First-principles data

Formula & Symmetry & System & Functional & Lowest optical phonon at the zone centre (negative if imaginary) [cm⁻¹] \\
\hline
Ti2Ta2CN3 & Pmm2 & - & PET-MAD-S 1.6 (machine-learned potential) & 90.18 \\
SnPbO2 & P4/nmm & (001) plane strained biaxially by -1.6% & PET-OMAD-S+D3(BJ) (machine-learned potential) & 46.39 \\
Zr6CN3 & R3 & - & PET-OMAD-S (machine-learned potential) & 143.0 \\
indium tantalate & I4_1/amd & - & PBEsol & -73.14 \\
silicon-II & - & uniaxially strained by +3% along [110] & MACE-MPA-0 (machine-learned potential) & 135.0 \\
SnSi7 & P-43m & (001) plane strained biaxially by -1% & MACE-MPA-0 (machine-learned potential) & 103.5 \\
TiSi2 & Fm-3m & - & AM05 & 191.2 \\
FeSi-type RuGe & - & - & PET-MAD-S 1.6 (machine-learned potential) & 102.1 \\
CoMg2 & P6_222 & - & SevenNet-l3i5 (machine-learned potential) & -103.6 \\
Mg4Sb2O9 & P-3c1 & - & PBE & 86.44 \\
NiRuCuAl & F-43m & - & MACE-MPA-0 (machine-learned potential) & 141.7 \\
AlAgCo2 & P-6m2 & - & EAM (force field) & 79.28 \\